{"formula": "C11H15BINO4", "sg": "No. 4", "xc": "r²SCAN+rVV10", "electrons per atom (filled shells, C 2p)": 2.8, "band centre from the valence band top (filled shells, C 2p) [eV]": -4.76, "electrons per atom (filled shells, H 1s)": 0.6, "band centre from the valence band top (filled shells, H 1s) [eV]": -5.84, "electrons per atom (filled shells, B 2p)": 1.3, "band centre from the valence band top (filled shells, B 2p) [eV]": -4.68}
{"formula": "CaAg3In2", "sg": "No. 63", "xc": "DFT-r2SCAN", "volume [Å³/atom]": 23}
{"formula": "SrLaFeTiO6", "sg": "No. 216", "xc": "r²SCAN+U", "energy of formation [eV/atom]": -3.1}
{"formula": "Cs3Pr2TmS6", "sg": "No. 12", "xc": "r²SCAN+rVV10", "remark": "4f levels left out", "energy above hull [meV/atom]": 10, "density [g/cm³]": 4.78}
{"formula": "Hf2ZrIr", "sg": "No. 123", "case": "Ir-193 Moessbauer spectrometry", "xc": "DFT-r2SCAN", "isomer shift against Ir metal (Ir) [mm/s]": 1.56}
{"formula": "gamma-TiCu", "sg": "No. 129", "xc": "DFT-r2SCAN", "reflectance (450 nm) [%]": 53, "reflectance (550 nm) [%]": 65, "reflectance (633 nm) [%]": 60, "reflectance (650 nm) [%]": 60}
{"formula": "Mn3Fe2Sb(PO4)6", "sg": "No. 1", "xc": "r²SCAN+U", "nearest neighbours (P–O) [Å]": 1.48, "nearest neighbours (Mn–O) [Å]": 1.88, "nearest neighbours (Sb–O) [Å]": 1.92, "nearest neighbours (Fe–O) [Å]": 2.00}
{"formula": "Fr3Co2Br8", "sg": "No. 166", "xc": "r²SCAN+U+rVV10", "magnetisation [T]": 0.12, "spin polarisation at Fermi level [%]": 78}
{"formula": "Y2ScAu6", "sg": "C2/m", "xc": "DFT-r2SCAN", "unscreened plasma energy of free electrons [eV]": 3.53, "least unscreened plasma energy over polarisations [eV]": 3.29, "lowest plasmon [eV]": 11.38, "plasmonic quality −ε1/ε2 at 633 nm": 0.03, "sunlight absorbed by an opaque piece [%]": 45, "daylight through a 10 nm film [%]": 33}
{"formula": "RhPtBi2", "sg": "No. 6", "xc": "DFT-r2SCAN", "electrons per atom (filled shells, Rh 4d)": 8.5, "band centre from the Fermi level (filled shells, Rh 4d) [eV]": -2.10, "electrons per atom (filled shells, Pt 5d)": 9.1, "band centre from the Fermi level (filled shells, Pt 5d) [eV]": -3.30, "electrons per atom (filled shells, Bi 6s)": 1.8, "band centre from the Fermi level (filled shells, Bi 6s) [eV]": -11.16}
{"formula": "Ti5Pd4P4", "sg": "No. 87", "xc": "DFT-r2SCAN", "colour CIELAB (L*)": 77, "colour CIELAB (a*)": 1, "colour CIELAB (b*)": 5, "colour CIELAB (C*)": 5}
{"formula": "La6YMg5", "sg": "No. 65", "xc": "DFT-r2SCAN", "nearest neighbours (La–Mg) [Å]": 3.39, "nearest neighbours (La–Y) [Å]": 3.54}